Calculated properties

## BaIr (space group P6₃/mmc, #194)
DFT (r2SCAN) results
lattice constant a: 5.370 Å
lattice constant c: 4.844 Å
density: 9.047 g/cm³
mean distance to the nearest neighbour: 2.875 Å
shortest distance between two atoms: 2.422 Å

## LiSnS₂ (space group R3̄m, #166), neutral native Li interstitial (Liᵢ), simulation box of 28 atoms
rev-vdW-DF2 results
remark: doubtful: the cells may differ in a second way, such as a distortion that only some of them made, so their differences needn't come from the stated change
density of states within about 0.4 eV of the Fermi level: 0.184 states/eV per atom